* F6 Gd1 In1 [Fm3̄m, #225], Gd-155 Mossbauer data: r²SCAN isomer shift against a source in SmPd3 (Gd) 0.60 mm/s, quadrupole coupling (Gd) 0.00 mm/s
* Mg2 Rh1 Si2 [P4/mbm, #127]: r²SCAN mean Bader charge (Mg) 1.62 e, mean Bader charge (Rh) -1.38 e, mean Bader charge (Si) -0.93 e
* LaPd4Au [F-43m]: r²SCAN states at the Fermi level 0.53 per eV per atom
* SrPt3P [Cmcm]: r²SCAN interband ε2 (0.5 eV) 24, interband ε2 (0.75 eV) 23, interband ε2 (1 eV) 24, interband ε2 (1.25 eV) 23, interband ε2 (1.5 eV) 18, interband ε2 (2 eV) 20
* HfTa2 [P63/mmc]: r²SCAN colour CIELAB (L*) 80, colour CIELAB (a*) 1, colour CIELAB (b*) -2, colour CIELAB (C*) 2
* Cd1 Mn1 Se2 [P3m1, #156]: r²SCAN+rVV10 energy above hull 23 meV/atom, cohesive energy 3.35 eV/atom, density 5.09 g/cm³
* In1 P1 Ru2 [Pmmn, #59]: r²SCAN states at the Fermi level 0.47 per eV per atom
* Bi2 Ru3 Zr2 [R3m, #160], Ru-99 Mossbauer data: r²SCAN mean isomer shift against Ru metal -0.59 mm/s
* Bi1 La1 S3 [P2₁/c, #14]: HSE calculated band gap 2.29 eV
* Ca3Au2Bi3 [Cmcm]: r²SCAN+rVV10 unscreened plasma energy of free electrons 2.78 eV, least unscreened plasma energy over polarisations 2.72 eV, lowest plasmon 11.73 eV, sunlight absorbed by an opaque piece 51 %, daylight through a 10 nm film 23 %, width of hyperbolic range 0.00 eV
* C₆H₈N₂S₄ [P2₁/c, #14]: r²SCAN+rVV10 energy above hull 248 meV/atom, cohesive energy 4.31 eV/atom, density 1.71 g/cm³
* NH4AsO2 [P21/c]: r²SCAN+rVV10 electron effective mass 1.20 electron masses